DFT results

r2SCAN-D4/SMD//B3LYP-D4 predicts that Si-N bond breaking in silicon nitride (modeled by the cluster Si(NHSiH₃)₂F-NHSiH₃) by an aqueous etchant of HF plus HCl (reactants plus 3 explicit H2O, preformed etchant complex conc. 1 M, associative mechanism, alt. to lowest path found) (remark: this method missed its lab check; ωB97M-V's Si-N barriers are far below those from measured etch rates) has a Gibbs energy barrier at 25 °C (largest rise from the reactants or any minimum reached first) of 45.0 kJ/mol.
ωB97M-V/C-PCM//B3LYP-D4 predicts that the aqueous reaction of H₃PO₄ with Si(NHSiH₃)(NH₂)₂–NHSiH₃ (a molecular model of silicon nitride) to cleave the Si–N linkage (explicit solvation by 3 further H2O, 1 mol dm⁻³ etchant, by an associative mechanism) (remark: this method missed its lab check; probably overstates the barrier, as another protonated group would leave first; ωB97M-V's Si-N barriers are far below those from measured etch rates) has a Gibbs energy barrier at 25 °C (largest rise from the reactants or any minimum reached first, even off the path) of 55.6 kJ/mol and a log10 of the Eyring rate per bond in s⁻¹ (25 °C, 1 mol/L of etchant) of 3.0.
r2SCAN-D4/SMD//B3LYP-D4 predicts that the H₃PO₄-aided aqueous reaction of water with the SiO₂ model cluster Si(OSiH₃)₂(OH)-OSiH₃ that breaks the Si–O bond (with 3 extra explicit water molecules and 1 M etchant, via an associative route other than the lowest route identified) (remark: this method missed its lab check) has a Gibbs energy barrier at 25 °C (largest rise from the reactants or any minimum reached first) of 85.5 kJ/mol.
r2SCAN-D4/SMD//B3LYP-D4 gives acid hydrolysis of the Ge–N bond by aqueous H₃O⁺ in the Ge(OH)₃-NH₂ cluster model of an oxidized germanium nitride surface (explicit solvation by 3 further H2O, 1 mol dm⁻³ etchant, by an associative mechanism) (remark: this method missed its lab check) a Gibbs energy barrier at 25 °C (largest rise from the reactants or any minimum reached first) of 45.0 kJ/mol and a log10 of the Eyring rate per bond in s⁻¹ (25 °C, 1 mol/L of etchant) of 4.9.
ωB97M-V/C-PCM//B3LYP-D4 predicts that the aqueous reaction Si(OH)₃-NHSiH₃ + HF₂⁻ (Si–N scission, SiN_x cluster model) (explicit solvation by 3 further H2O, 1 mol dm⁻³ etchant, by an associative mechanism) (remark: this method missed its lab check; ωB97M-V's Si-N barriers are far below those from measured etch rates) has a Gibbs energy barrier at 25 °C (largest rise from the reactants or any minimum reached first) of 62.3 kJ/mol and a log10 of the Eyring rate per bond in s⁻¹ (25 °C, 1 mol/L of etchant) of 1.9.
DLPNO-CCSD(T)/CBS//B3LYP-D4 plus ωB97M-V/SMD solvation predicts that the reaction of Si(NH₂)₂F-NHSiH₃ (SiN cluster model) with liquid water to break the Si-N bond (extra explicit H2O: 2, medium: pure water, mechanism: associative) (remark: this method missed its lab check; ωB97M-V's Si-N barriers are far below those from measured etch rates) has a Gibbs energy barrier at 25 °C (largest rise from the reactants or any minimum reached first) of 80.4 kJ/mol and a log10 of the Eyring rate per bond in s⁻¹ (25 °C, in pure water) of -1.3.
PBE0-D3(BJ)/SMD//B3LYP-D4 predicts that the aqueous cleavage of the Si-O bond of Si(OH)3-OSO2OH (a cluster model of SiO2 in sulfuric acid) by H3PO4 (explicit solvation by 3 further H2O, 1 mol dm⁻³ etchant, by an associative mechanism) (remark: this method missed its lab check) has a Gibbs energy barrier at 25 °C (largest rise from the reactants or any minimum reached first) of 43.1 kJ/mol and a log10 of the Eyring rate per bond in s⁻¹ (25 °C, 1 mol/L of etchant) of 5.2.
PBE0-D3(BJ)/SMD//B3LYP-D4 predicts that HF-induced Hf–N bond rupture in the oxidized hafnium nitride surface model Hf(OH)₃-NH₂ under aqueous conditions (3 additional explicit water molecules, 1 M etchant, pathway in which the metal first binds the incoming group) (remark: this method missed its lab check; the metal has fewer neighbors than in many solids, so may react far more easily than its film; the metal may hold too few waters; ωB97M-V's barriers on metals are below measured ones) has a Gibbs energy barrier at 25 °C (largest rise from the reactants or any minimum reached first) of 54.6 kJ/mol and a log10 of the Eyring rate per bond in s⁻¹ (25 °C, 1 mol/L of etchant) of 3.2.
LC-ωPBE-D3(BJ)/SMD//B3LYP-D4 predicts that the aqueous cleavage of the Sb-O bond of Sb(OH)2-OSb(OH)2 (a cluster model of the native oxide of a III-V compound of Sb) by water (extra explicit H2O: 3, medium: pure water, mechanism: associative) (remark: this method missed its lab check) has a Gibbs energy barrier at 25 °C (largest rise from the reactants or any minimum reached first) of 72.8 kJ/mol and a log10 of the Eyring rate per bond in s⁻¹ (25 °C, in pure water) of 0.0.
LC-ωPBE-D3(BJ)/SMD//B3LYP-D4 gives the NH₃-aided aqueous reaction of water with the SiO₂ model cluster SiF₃-OSiH₃ that breaks the Si–O bond (with 3 extra explicit water molecules and 1 M etchant, via an associative route other than the lowest route identified) (remark: this method missed its lab check) a Gibbs energy barrier at 25 °C (largest rise from the reactants or any minimum reached first) of 53.2 kJ/mol.
LC-ωPBE-D3(BJ)/SMD//B3LYP-D4 predicts that the aqueous cleavage of the Si-O bond of Si(OH)3-OAl(OH)3⁻ (a cluster model of a silicate of Al) by OH⁻ (3 further explicit waters, etchant at 1 mol/L, associative path) (remark: this method missed its lab check; continuum solvation is poor at so high a charge; the metal has fewer neighbors than in many solids, so may react far more easily than its film; the metal may hold too few waters; forms with a further bridge, which can be much lower, were left out) has a Gibbs energy barrier at 25 °C (largest rise from the reactants or any minimum reached first) of 81.7 kJ/mol and a log10 of the Eyring rate per bond in s⁻¹ (25 °C, 1 mol/L of etchant) of -1.5.
ωB97M-V/SMD//B3LYP-D4 predicts that the aqueous cleavage of the Si-As bond of Si(OH)3-AsH2 (a cluster model of arsenic-doped silicon) by F⁻ (3 further explicit waters, etchant at 1 mol/L, associative path) (remark: this method missed its lab check) has a Gibbs energy barrier at 25 °C (largest rise from the reactants or any minimum reached first) of 38.8 kJ/mol, a log10 of the Eyring rate per bond in s⁻¹ (25 °C, 1 mol/L of etchant) of 6.0 and a log10 of the second-order Eyring rate constant per bond in L mol⁻¹ s⁻¹ (25 °C, dilute limit) of 6.0.
ωB97M-V/SMD//B3LYP-D4 predicts that the aqueous cleavage of the Si-O bond of Si(CH3)3-OSi(CH3)2(OSi(CH3)3) by acid hydrolysis with H3O⁺ (3 further explicit waters, etchant at 1 mol/L, direct path with no adduct) (remark: this method missed its lab check; probably too high, as the hydronium must stay beside the bond) has a Gibbs energy barrier at 25 °C (largest rise from the reactants or any minimum reached first) of 84.2 kJ/mol, a log10 of the Eyring rate per bond in s⁻¹ (25 °C, 1 mol/L of etchant) of -2.0 and a log10 of the second-order Eyring rate constant per bond in L mol⁻¹ s⁻¹ (25 °C, dilute limit) of -2.0.
r2SCAN-D4/SMD//B3LYP-D4 gives the aqueous cleavage of the In-O bond of In(OH)2(H2O)-OGa(OH)2(H2O) (a cluster model of an oxide of In, Ga, Zn or Sn, such as IGZO or ITO) by F⁻ (3 further explicit waters, etchant at 1 mol/L, a path on which the metal first binds the new group) (remark: this method missed its lab check; the metal has fewer neighbors than in many solids, so may react far more easily than its film; the metal may hold too few waters; ωB97M-V's barriers on metals are below measured ones; forms with a further bridge, which can be much lower, were left out) a Gibbs energy barrier at 25 °C (largest rise from the reactants or any minimum reached first) of 28.1 kJ/mol and a log10 of the Eyring rate per bond in s⁻¹ (25 °C, 1 mol/L of etchant) of 7.9.
LC-ωPBE-D3(BJ)/SMD//B3LYP-D4 gives the Si–C bond-breaking reaction between H2O and the organosilicate low-k model compound SiF₃-CH₃ in the aqueous phase (1 further explicit water, in pure water, associative path) (remark: this method missed its lab check; a lower path may exist) a Gibbs energy barrier at 25 °C (largest rise from the reactants or any minimum reached first) of 179.7 kJ/mol and a log10 of the Eyring rate per bond in s⁻¹ (25 °C, in pure water) of -18.7.
r2SCAN-D4/SMD//B3LYP-D4 predicts that Ga–O bond cleavage in the Ga silicate cluster model [Ga(OH)₃-OSi(OH)₃]⁻ by OH⁻ in aqueous solution (3 more waters included explicitly, 1 mol dm⁻³ etchant, proceeds by hydrolysis) (remark: this method missed its lab check; continuum solvation is poor at so high a charge; the metal has fewer neighbors than in many solids, so may react far more easily than its film; the metal may hold too few waters; ωB97M-V's barriers on metals are below measured ones; forms with a further bridge, which can be much lower, were left out) has a Gibbs energy barrier at 25 °C (largest rise from the reactants or any minimum reached first) of 36.3 kJ/mol and a log10 of the Eyring rate per bond in s⁻¹ (25 °C, 1 mol/L of etchant) of 6.4.